DFT results

GGA-PBEsol predicts that cubic Na1 Sn3 (space group Pm-3m) (+2.4% [001] uniaxial strain) has a frequency of the lowest Γ-point optical mode (negative values denote imaginary frequencies) of 27.41 cm^-1. GGA-PBEsol gives α-lithium nitride ((10-10) plane strained biaxially by -1.5%) a total energy per atom referenced to zero strain of 2.711 meV/atom and a mean in-plane stress σ_∥ (positive = tensile) of -2.261 GPa.